DFT results

crystal, space group, case, method, specific surface energy [J m⁻²]
Au₂CuSn₃, "P3̄m1, no. 164", "(101̄0) face, film thickness 3.7 Å", DFT (PBEsol), 0.7